Mn2Fe7Si3 [P3m1], (10-14) surface by r2SCAN => surface energy 2.1 J/m²
AlZnNi2 [#225], (110) facet, spin-unpolarized by r2SCAN => surface energy 1.7 J/m²
pyrochlore Pt2Lu2O7, (211) facet by r2SCAN (remark: may be polar) => surface energy 2.2 J/m²
HfSb2O5 [#60], (100) facet by r2SCAN => surface energy 0.5 J/m²
ZrYB4 [#191], (0001) facet by r2SCAN => surface energy 2.8 J/m²
ThYN2 [#166], (10-17) facet by r2SCAN+rVV10 => surface energy 1.6 J/m²
AlZn2NaTe4 [#82], (102) facet by r2SCAN => surface energy 0.3 J/m²
CoCu11Sr3RbO16 [#12], (11-1) facet by r2SCAN => surface energy 0.7 J/m²
Cd3Sb2O6 [#55], (101) facet by r2SCAN (remark: perhaps lowered by a distortion) => surface energy 0.5 J/m²
TaRaO3 [#221], (211) facet by r2SCAN+rVV10 => surface energy 1.6 J/m²
BiAc2O2 [#64], (311) facet by r2SCAN (remark: perhaps lowered by a distortion) => surface energy 0.7 J/m²
Pb6Ra3Te2Se7 [#162], (5-1-42) facet by r2SCAN+rVV10 => surface energy 0.4 J/m²
SnCd3Te5 [#1], (1-10) facet by r2SCAN+rVV10 => surface energy 0.4 J/m²
CsInO2 [R-3m], (10-17) surface by r2SCAN (remark: perhaps lowered by a distortion) => surface energy 0.2 J/m²
Ga4Ag4HfSc7 [#215], (321) facet by r2SCAN => surface energy 1.5 J/m²
Rh15Pt8Sn5 [R-3m], (0001) surface by r2SCAN => surface energy 1.2 J/m²
Co2O3 [#60], (010) facet, spin-unpolarized by r2SCAN+U => surface energy 2.5 J/m²
TiNb3Re2B4 [Amm2], (120) surface by r2SCAN => surface energy 3.5 J/m²
Ga2Hf6Lu4N5 [#12], (001) facet by PBEsol => surface energy 1.6 J/m²
NiHfO3 [R-3], (0001) surface by r2SCAN+U => surface energy 1.0 J/m²
HgK2SiO4 [#82], (301) facet by r2SCAN => surface energy 0.5 J/m²
K2ZnSe2 [Ibam], (010) surface by r2SCAN+rVV10 => surface energy 0.3 J/m²
SnZn15S16 [#217], (110) facet by r2SCAN => surface energy 0.3 J/m²
B2 RuSi, (210) facet by PBEsol => surface energy 2.3 J/m²